DFT results

## cyclo[C(CH3)(SiI)CHCHCHCH] on the Sc/Si-terminated ScSi(010) surface (c < a < b setting)
r2SCAN+rVV10//rev-vdW-DF2 results
remark: the same calculation in rev-vdW-DF2 missed its lab check; some starts fell apart, so it may be short-lived
E_form using CH4, SiH4, HI and H2 gases as references: 5.97 eV

## O vacancy near the Al2O3/As-terminated In0.5Ga0.5As(001) interface, 3.0 Å into the amorphous Al2O3 from interface 2, the lower As-terminated (001) face of In0.5Ga0.5As against Al2O3, at a site bonded to 3 Al, Fermi level at the VBM of In0.5Ga0.5As, against O2 molecules
r2SCAN results
remark: one site in one model; includes a wider rearrangement of the stack; not checked against measurements
formation energy for a defect charge of 0: 6.86 eV

## atomic H adsorbed on Al/Sc-terminated Al3Sc(111) precovered with 8.6 Br per nm², 1.16 nm² cell
r2SCAN+rVV10//rev-vdW-DF2 results
remark: the same calculation in rev-vdW-DF2 missed its lab check on clean surfaces
formation energy E_f with respect to gaseous H2: -0.35 eV
change in E_ads with respect to the pristine surface (positive = less strongly bound): 0.15 eV

## interstitial O near the interface of amorphous HfO2 on amorphous In3GaZn2O8, 5.8 Å into the amorphous In3GaZn2O8 from interface 2, bonded to 1 O at charge +2, bonded to 1 Ga + 2 In + 1 Zn at charge -2, Fermi level at the VBM of amorphous In3GaZn2O8, against O2 molecules
HISS results
remark: one site in one model; the defect moves or rebonds away from this site; its depth differs with its charge; not checked against measurements
formation energy for a defect charge of -1: 3.58 eV

## hydrogen interstitial (H_i) in the vicinity of the monolayer WS2/a-HfO2 interface, 0.4 Å into the monolayer WS2 from interface 1, bonded to 1 O at charge +1, bonded to 1 Hf at charge -1, Fermi level at the VBM of monolayer WS2, against H2 molecules
HISS results
remark: one site in one model; not checked against measurements
formation energy for a defect charge of +1: -2.26 eV
formation energy for a defect charge of 0: 1.98 eV

## adsorbed OH on Mo(321) with preadsorbed Br at 7.2 atoms/nm², surface cell area 1.11 nm²
RPBE//rev-vdW-DF2 results
remark: the same calculation in rev-vdW-DF2 missed its lab check on clean surfaces
formation energy ΔEf with respect to gaseous H2O and H2: -0.53 eV
change in E_ads with respect to the pristine surface (positive = less strongly bound): 0.92 eV

## Ir(cyclo[CH2CH2CHCHCH2CHCHCH])(MeCp) adsorbed on Ir(100)
r2SCAN+rVV10//rev-vdW-DF2 results
remark: the same calculation in rev-vdW-DF2 missed its lab check; an adsorbate's ring lies on the surface, and has nearly left its metal; close to its periodic image, so may depend on the cell's size
formation energy with Ir(s), CH4(g) and H2(g) as reference states: 11.34 eV

## SiHI2/Si-terminated NiSi2(111) with an Cl precoverage of 8.7 nm⁻², surface cell area 1.15 nm²
r2SCAN+rVV10//rev-vdW-DF2 results
remark: the same calculation in rev-vdW-DF2 missed its lab check on clean surfaces; the surface itself rearranges; an adsorbed state may be short-lived
formation energy referenced to gas-phase HI, SiH4 and H2: -0.54 eV
change in E_ads with respect to the pristine surface (positive = less strongly bound): 2.06 eV